First-principles data

compound; space group; system; method; remark; result
zinc-blende GaSb; F-43m; interstitial H, charge +1; r2SCAN; -; "Bader atomic charge at a single Sb site (distance to defect centre: 1.8 Å) 0.07 e; Bader atomic charge at a single Ga site (distance to defect centre: 1.8 Å) 0.38 e; average net Bader charge of 3 antimony atoms at a distance of 3.4 Å from the defect centre -0.31 e; average net Bader charge of 3 gallium atoms at a distance of 3.5 Å from the defect centre 0.30 e; average net Bader charge of 3 antimony atoms at a distance of 4.5 Å from the defect centre -0.30 e; average net Bader charge of 3 gallium atoms at a distance of 4.5 Å from the defect centre 0.32 e"
HfZrO4; Pc; Al on Zr's site next to C on O's site, polar orthorhombic phase, Hf and Zr in alternate (001) planes, charge 0, spin 1/2, on the O site with 1 Hf and 2 Zr at a mean 2.11 Å, about C1 symmetry, nucleus: O with 1 C at 1.48 Å, 1 Zr at 2.11 Å and 2 Hf at 2.21 to 2.84 Å, 1.48 Å from the atom with the most spin; PBEsol on HSE06 geometries; -; "isotropic hyperfine parameter a for ¹⁷O -0.50 MHz; uniaxial hyperfine constant b of the oxygen-17 nucleus (A∥ = a + 2b) -10.9 MHz; quadrupolar coupling constant χ of oxygen-17 -6.82 MHz; local spin population from Voronoi analysis 0.068 electrons"
rutile titanium dioxide; -; Tc(Ti), charge -2, spin 3/2, about Cs symmetry, nucleus: Ti with 6 O at 1.87 to 2.02 Å, 3.56 Å from the atom with the most spin; DD-PBE0 on HSE06 geometries; "not checked against measurements; this charge is never the stable one"; C_Q(⁴⁷Ti) 25.0 MHz
amorphous In-Ga-Zn oxide (In:Ga:Zn = 1:1:2); -; "Zn atom (bonded to 4 O; 3.19 Å from the defect) at interstitial H (charge -1; as H on metal; nearest metals Ga at 1.7 Å, In at 1.9 Å, Zn at 2.8 Å, Zn at 2.9 Å and Zn at 3.2 Å)"; r2SCAN; "such values missed their lab check; a learned potential made the glass; usually not the lowest form at this charge"; "⁶⁷Zn NQCC (C_Q) -29.7 MHz; EFG asymmetry parameter η 0.45"
Ge(100)(2×1) with 0.5 ML OH and 0.5 ML H paired on each dimer, with OH confined to one side of the row; -; "C atom (in C2H5; bonded to 3 H and C) of reacted ZnEt2 (split into C2H6OZn (with OH from the slab, on O) and C2H5 (on Ge)), at a coverage of 0.78/nm²"; PBEsol ΔSCF on r2SCAN+rVV10 geometries; "its lab check passed, but had no case like this; other products may be lower"; C 1s core-level binding energy (CLBE, from the surface's pre-adsorption vacuum level, aligned to one measured peak) 289.15 eV
amorphous Ga-Zn oxide (Ga:Zn = 5:1); -; "O atom (bonded to 2 Ga and 1 Zn; 3.85 Å from the defect) at interstitial H (charge +1; as a hydroxyl; nearest metals Ga at 2.3 Å, Zn at 2.4 Å, Zn at 2.8 Å, Ga at 3.0 Å and Ga at 3.3 Å)"; r2SCAN; "such values missed their lab check; a learned potential made the glass"; "¹⁷O QCC (C_Q) 6.64 MHz; EFG asymmetry parameter η 0.50"
amorphous ZrSiO4; -; one Ne atom, at one cell's bottleneck, in a ring of 2 Zr, 3 Si and 5 O atoms, centred 1.86 Å from the nearest atom of the undisturbed glass, closest contact Ne to O 2.29 Å; rev-vdW-DF2 on r2SCAN+rVV10 geometries; "not checked against measurements; a learned potential made the glass"; "gas permeation barrier, taken as the maximum insertion energy along the easiest path through the glass with respect to the free gas 1.40 eV; E_a for diffusion (highest transition state on the easiest route through the glass vs. the most stable site) 1.35 eV"
a-InGaZnO (In:Ga:Zn = 1:1:4); -; "O atom (bonded to 1 Ga and 3 Zn; 3.12 Å from the defect) at an O vacancy (charge 0; the missing O was bonded to 1 In and 3 Zn; nearest metals Zn at 1.5 Å, Zn at 1.6 Å, Zn at 1.6 Å, In at 2.4 Å and Zn at 3.6 Å)"; HSE06 on r2SCAN geometries; "such values missed their lab check; a learned potential made the glass"; ¹⁷O QCC (C_Q) -2.43 MHz
reaction Rh(MeCp)(chd)* → Rh(MeCp)* + chd* on Rh(100); -; chd: 1,3-cyclohexadiene; optB88-vdW//rev-vdW-DF2; "the same calculation in rev-vdW-DF2 missed its lab check; an adsorbed state has a lower form, perhaps behind a barrier; the path may rise further; only an estimate, as no saddle converged"; activation energy from the adsorbed reactant 0.56 eV
a-InZnO (In:Zn = 2:1); -; "Zn atom (neighbours O at 1.91, 1.92 and 2.02 Å; H at 1.74 Å; nearest metal In at 3.12 Å; 1.74 Å from the defect) at an O vacancy with one H 3.8 Å away (charge -1; as H on metal; the missing O was bonded to 3 In and 1 Zn; the metals nearest to the vacant site are Zn at 1.8 Å, In at 1.8 Å, In at 2.2 Å, Zn at 2.9 Å and In at 3.2 Å)"; LAK ΔSCF on r2SCAN geometries; "not checked against measurements; a learned potential made the glass; it may ionize in a larger cell; metals trap two of the electrons, and in HSE06 such forms are almost never as stable as charge +1; without the cell's charged background, about 0.2 eV higher per unit of positive charge"; XPS chemical shift ΔE_b of the Zn 2p level relative to its mean in the defect-free film 0.25 eV
a-InZnO (In:Zn = 1:1); -; "O atom (neighbours Zn at 1.93 Å (which has 4 O), Zn at 2.04 Å (4 O), In at 2.21 Å (5 O), In at 2.47 Å (6 O); 2.46 Å from the defect) at an O vacancy (charge 0; the missing O was bonded to 2 In and 2 Zn; nearest metals Zn at 1.7 Å, In at 1.8 Å, In at 2.1 Å, Zn at 2.3 Å and Zn at 3.0 Å)"; r2SCAN; "such values missed their lab check; a learned potential made the glass"; "¹⁷O QCC (C_Q) -2.17 MHz; EFG asymmetry parameter η 0.30"
bulk GaAs (F-43m) in which Zr substitutes for 6.25% of the Ga (N_Zr = 1.4×10²¹ cm⁻³); -; neutral dopants on a regular lattice, r2SCAN cell of the dopant-free crystal, SOC off; HSE06 on r2SCAN geometries; not checked against measurements; "first moment of the lowest minority-spin Zr d conduction-band level above the VBM 2.20 eV; lowest minority-spin conduction-band Zr d level, bottom relative to E_VBM 2.14 eV; lowest minority-spin Zr d CB resonance, upper edge above E_v 2.25 eV; lowest minority-spin CB Zr d level occupation 0.0 %; localization on Zr of the lowest minority-spin Zr d level in the CB 43 %"
gas-phase reaction Ru(C2H5)Cp(CO)2 + Si(O)(OSiH3)2 → Ru(OSi(OSiH3)2(CH2CH3))Cp(CO)2; -; "second reactant: a molecular model of a silanone, which is an Si=O; surface modeled: silica"; ωB97M-V//ωB97X-D3(BJ); not checked against measurements; relative enthalpy ΔH of the singlet TS in step 2 of 2 at 298 K (separated reactants as zero) -89.6 kJ/mol
wurtzite zinc oxide; -; Al(Zn)–Cu(Zn) complex, charge 0, C1 symmetry, local vibrational mode: the 3rd highest of 7; r2SCAN; the structure may be metastable in r2SCAN; "fraction of the mode's kinetic energy localized on the defect's Al atom 0.36; kinetic energy distribution (KED) fraction for the more strongly contributing of 2 O atoms located 1.80 Å from the defect Al 0.33; kinetic energy distribution (KED) fraction for the more weakly contributing of 2 O atoms located 1.80 Å from the defect Al 0.22; tilt of the defect Al atom's oscillation direction away from the c-axis 31 degrees"
a single Ta adatom on Al(111) under 1.5% of biaxial tension; -; -; r2SCAN+rVV10; "not checked against measurements; the adatom is metastable, as it's lower once it enters or rearranges the surface"; "lowest hopping diffusion barrier 0.227 eV; surface exchange barrier 0.204 eV"
Ag_i in amorphous W2N; -; atom relaxed after insertion at the largest voids, unweighted mean over sites; PBEsol on r2SCAN geometries; "the same calculation in r2SCAN missed its lab check; a learned potential made the glass; other atoms move most in some hops; the glass settled further at some sites; an estimate, as the glass settled further at some sites; single hops understate the barrier to diffusion"; E_sol(TS) of the lowest-barrier hop, ref. bulk Ag 3.02 eV